Computed values

transition-state theory on rev-vdW-DF2//r²SCAN+rVV10 gives the reaction Hf(NMe2)4 → Hf(NMe2)3* + NMe2* (Hf(NMe2)4 = tetrakis(dimethylamido)hafnium) at a full inhibitor layer of benzoic acid (bound by PhCOOH → C7H5O2* + ½ H2; 2.0 per nm²) on clean tungsten (110) surface (10 Pa gas pressure, 1.48 nm² cell) (remark: not checked against measurements; the inhibitors move aside, over an unknown barrier; with estimated vibrations) a log10 of net reaction events per site per second at 150 °C, disregarding competing reactions of -26.0, a log10 of net reaction events per site per second at 250 °C, disregarding competing reactions of -22.4 and a log10 of net reaction events per site per second at 350 °C, disregarding competing reactions of -19.9.
transition-state theory on optB88-vdW//r²SCAN+rVV10 gives the reaction Ru(tmm)(CO)3 → Ru(CO)3* + tmm* (Ru(tmm)(CO)3 = tricarbonyl(trimethylenemethane)ruthenium) at a full inhibitor layer of 2,2,6,6-tetramethyl-3,5-heptanedione (enol) (bound by Hthd → C11H19O2* + ½ H2; 1.3 per nm²) on clean copper (111) surface (10 Pa gas pressure, 1.48 nm² cell) (remark: not checked against measurements; a higher saddle may lie on the way; from a constrained structure, not a true saddle; the inhibitors move aside, over an unknown barrier; the top may be a constrained point on the way into the layer; with estimated vibrations) an activation energy of the reaction from the adsorbed state, from the local Arrhenius slope at 250 °C of 0.57 eV, a log10(k/s⁻¹) from the adsorbed state at 250 °C of 7.6, a log10 of the reverse rate constant in s⁻¹ at 250 °C of 1.9 and a log10 of the forward turnover frequency in s⁻¹ at 250 °C, neglecting the reverse reaction of -3.5.